Calculated properties

According to DFT (PBEsol), a H–O defect pair (H_i–O_Se) in 2H-WSe2 in P63/mmc (2H structure, cell fixed at measured values, net charge 0, local symmetry C_3v) has an O–H bond length at the defect (72-site supercell, single k-point) of 1.009 Å. According to transition-state theory with Eckart tunneling on r2SCAN-D4//ωB97X-D3(BJ), the protolytic elimination of HCl from SiH2Cl2 + PH3 to form PH2SiH2Cl in the gas phase (remark: the same calculation in ωB97M-V missed its lab check on rates) has a base-10 logarithm of the limiting high-pressure rate constant k_∞ in cm³ molecule⁻¹ s⁻¹ at 100 °C of -31.0, a base-10 logarithm of the limiting high-pressure rate constant k_∞ in cm³ molecule⁻¹ s⁻¹ at 200 °C of -27.2, a base-10 logarithm of the limiting high-pressure rate constant k_∞ in cm³ molecule⁻¹ s⁻¹ at 300 °C of -24.6 and a base-10 logarithm of the limiting high-pressure rate constant k_∞ in cm³ molecule⁻¹ s⁻¹ at 400 °C of -22.8. According to DFT-LDA, a CuInP2Se6 monolayer with the CuInP2S6 prototype structure (with +4% strain applied biaxially, initialized polar and then relaxed, upward dipole) (remark: not checked against measurements) has a valence-band maximum (VBM) vs. vacuum above the slab of -5.806 eV and a conduction band minimum relative to the top vacuum level of -5.042 eV. At the HSE06 hybrid DFT level, a C–C defect pair (C_N–C_N) in Si2N2O in Cmc21 (charge -1, spin 1/2, about C1 symmetry, nucleus: C with 3 Si at 1.78 to 1.80 Å, part of the defect and with the most spin) shows a ¹³C isotropic hyperfine parameter a_iso of 45.0 MHz, an axial component b of the carbon-13 hyperfine tensor (A∥ = a + 2b) of 56.7 MHz, a Voronoi atomic spin population ρ of 0.652 electrons, a s contribution to the site's PAW-sphere spin magnetisation of 0.017 electrons and an integrated p spin density inside the atomic PAW sphere of 0.316 electrons. At the r2SCAN+rVV10//rev-vdW-DF2 level, the reaction Si2Cl6* → 2 SiCl3* on Ni/Si-terminated NiSi(111) precovered with 5.2 Cl per nm² (surface cell area 1.16 nm²) (remark: the same calculation in rev-vdW-DF2 missed its lab check on clean surfaces' barriers; the search may have missed a lower arrangement of the layer; only an estimate, as no saddle converged; the clean surface's value is doubtful) shows a change in transition-state energy from the clean surface, with both energies relative to the gas of 2.09 eV. According to DD-PBE0 on HSE06 geometries, a Zn–Hf defect pair (Zn_Al–Hf_Al) in alpha-Al2O3 in R-3c (q = +1, S = 1/2, approximately C1 symmetry) (remark: HSE06, which gave the structure, may spread the hole too far) has a net spin magnetization summed over all Al sites of -0.02 electrons, a net spin magnetization summed over all Hf sites of 0.00 electrons, a net spin magnetization summed over all O sites of 0.92 electrons and a net spin magnetization summed over all Zn sites of 0.10 electrons. According to DFT (PBEsol), the band of the symmetric Co-Cl stretch of Cl bonded to three Co (mixed with the motion of the slab's own bonds; Mo-Cl stretch of Cl bonded to two Co and Mo; one mode per cell) at the reacting site after the step MoCl5 → MoCl4* + Cl* on bare Co(0001) (0.8 nm² cell) (remark: the product may have lower forms) has a d_avg of the bonds involved in the stretching mode of 2.269 Å. At the PBEsol ΔSCF on r2SCAN geometries level, a Si–C defect pair (Si_B–C_N) in c-BN (charge 0, atom: C with 3 B at 1.55 Å and 1 Si at 1.69 Å, part of the defect) (remark: such values missed their lab check) shows a C 1s core-level binding energy shift relative to substitutional C on the N site in charge state -1 of 1.13 eV. At the r2SCAN+rVV10 level, a free-standing α-Ga2O3(10-10) slab (corundum, R-3c) with 10 cation layers (3 adsorbed HF per face per 67 Å² surface unit cell, indices based on a 5.0 × 5.0 × 13.4 Å unit cell) (remark: not checked against measurements) shows a mean F–cation distance for F atoms bonded to 1 cation at the surface of 1.81 Å, a mean net atomic charge from Bader analysis for surface fluorine bound to 1 cation of -0.75 e, an average metal–fluorine bond distance for surface F bonded to 2 cations of 1.97 Å, an average Bader charge of 2-fold coordinated surface F of -0.76 e, an average metal–oxygen bond distance for surface O bonded to 2 cations of 1.83 Å and an average Bader charge of 2-fold coordinated surface O of -1.23 e. At the r2SCAN+rVV10 level, the etch step I2(g) → I (on the site's neighbour I) + I (on the site's neighbour Si), with the surface's Si-Si (the named bond) parted (the first reaction of I2 near the Si-Si chain bond of (*Si)(*SiH)SiI2; once the site has reacted with 1 HI) on H-terminated Si(110) (one H per surface Si atom) (1.25 nm² surface cell) (remark: not checked against measurements) shows an adsorption energy ΔE_ads of the unreacted species (more negative = more strongly bound) of -0.62 eV and a relative energy of the product (separated reactants = 0) of -0.01 eV. At the r2SCAN meta-GGA level, a Fe substitutional on Ti (Fe_Ti) in rutile TiO2 (total spin moment of 5 μB in the -1 charge state and 4 μB in the -2 charge state) (remark: depends on the cell's size; the host also self-traps holes; such energies were too low in their lab check) shows a vertical emission energy for radiative capture of a hole by the defect in charge state -2 of 1.36 eV. According to r2SCAN meta-GGA, a K substitutional on Al (K_Al) in Al3Sc in Pm-3m (remark: not checked against measurements) has a dissolution energy of K with elemental bulk K and Al as reference states of 4.33 eV.